[optB88-vdW//rev-vdW-DF2] SiH2OC(CH3)(CHC(CH3)(O)) adsorbed on Mo(321) (remark: the same calculation in rev-vdW-DF2 missed its lab check): formation energy (gas-phase reference states: CH4, H2O, SiH4, H2) = 0.52 eV
[HSE06 hybrid DFT] an interstitial N2 molecule in amorphous In-Ga oxide (In:Ga = 2:1), mean over sites beside voids, Fermi level at the conduction band minimum, against N2 gas (remark: a learned potential made the glass; not checked against measurements; without dispersion): formation energy in charge state 0 = 1.86 eV
[optB88-vdW//rev-vdW-DF2] SiClOCH(CH2N(CH3)2)(CH3) adsorbed on Ni/Si-terminated NiSi(010) (axes b < a < c) (remark: the same calculation in rev-vdW-DF2 missed its lab check; some starts fell apart, so it may be short-lived): formation energy (against CH4(g), NH3(g), H2O(g), SiH4(g), HCl(g) and H2(g)) = 0.83 eV
[HISS] interstitial F in amorphous InGaZnO4 of low density (5.53 g/cm³), at a site where it rests at charge -1 as a fluoride ion, with F bonded to Zn at 1.97 Å, In at 2.29 Å, Zn at 2.38 Å, Fermi level at the conduction band minimum, against ½F2 (remark: a learned potential made the glass; not checked against measurements; one site in one model): formation energy in charge state -1 = -3.47 eV